compound  symmetry  functional  average Br-site bond length (first coordination sphere) [Å]
C5H5FBrN  P2_1/m  HSE06+D3  2.050
C18H19Br2FeN6O3S2  Cc  rVV10  1.921